crystal, space group, method, elastic tensor component C33 [GPa], elastic tensor component C44 [GPa], isotropic Poisson ratio (VRH), polycrystalline longitudinal elastic wave velocity vl [km/s], vt (polycrystal) [km/s], θD from elastic constants [K]
Pt2PdTa3, P4/mmm, DFT (PBEsol), 428.3, 154.3, 0.305, 4.754, 2.519, 333.8